Computed values

We ran r²SCAN on neutral antisite Rh on the Zn sublattice in Sc2Rh5ZnB2 (space group P4/mbm) (supercell of 40 atoms) and found that its electronic density of states near the Fermi level (within about 0.4 eV) is 0.447 states/eV per atom.